First-principles data

Formula	Space group	Functional	Real part of the relative permittivity at 633 nm	Dielectric loss factor ε″ at 633 nm wavelength
tetragonal TiPd3Be2	P4/mmm	r²SCAN	-5.5	19